First-principles data

## MgCdSe2 (space group Pc)
PET-OMat-S+D3(BJ) (machine-learned potential) results
formation enthalpy: -0.84 eV/atom

## tetragonal InMnV (space group I4mm, No. 107)
r2SCAN results
formation enthalpy: 0.17 eV/atom

## monoclinic ClIO2PbSrZn (space group Cm, No. 8)
MACE-MPA-0 (machine-learned potential) results
formation enthalpy: -1.76 eV/atom

## tetragonal BiCl2Sr2 (space group I4/mmm, No. 139)
r2SCAN results
formation enthalpy: -1.94 eV/atom

## orthorhombic BCu2In2 (space group Immm, No. 71)
PET-MAD-S 1.6 (machine-learned potential) results
formation enthalpy: 0.37 eV/atom

## NdFeSi3 (space group I4mm)
SevenNet-0 (machine-learned potential) results
formation enthalpy: -0.63 eV/atom

## rhombohedral C2NbTa (space group R3m, No. 160)
HSE06 results
formation enthalpy: -0.68 eV/atom

## monoclinic AsMoP (space group C2/m, No. 12)
LDA results
formation enthalpy: -0.46 eV/atom

## ZnAlAsSe (space group R3m)
PET-OMat-S (machine-learned potential) results
formation enthalpy: -0.60 eV/atom

## HgCd2STe2 (space group C2)
HSE06 results
formation enthalpy: -0.41 eV/atom

## monoclinic Li2O4Rb2Th (space group C2/m, No. 12)
MACE-MPA-0 (machine-learned potential) results
formation enthalpy: -2.39 eV/atom

## orthorhombic Ge5Pb3 (space group Pmm2, No. 25)
r2SCAN+rVV10 results
remark: doubtful: it includes the strain energy of another functional's geometry
formation enthalpy: 0.22 eV/atom